Lu7ScHf6N14 (P1), neutral N vacancy, N-rich by r2SCAN meta-GGA => E_f 4.5 eV
lanthanum scandium thorium oxide La₇Sc₈ThO₂₄ (P1), V_O⁰ defect, O-rich limit by r2SCAN meta-GGA => E_f 6.4 eV